tetragonal tungsten bronze Ba3ZrTa4O15 by DFT (r2SCAN) → m*_DOS (electrons) 2.6 m0, effective density of states in the conduction band at room temperature 1e+20 cm⁻³, CB1–CB2 separation 0.00 eV, effective mass of holes 0.64 m0, hole DOS mass mdh 4.0 m0, NV (300 K) 2e+20 cm⁻³
NiIr (#187) by DFT (r2SCAN) → Ni–Ir nearest-neighbor distance 2.59 Å